BLYP gives BaMgHfZrO6 in Pmmm (remark: doubtful: it includes the strain energy of another functional's geometry) a formation energy from the elements of -3.16 eV per atom.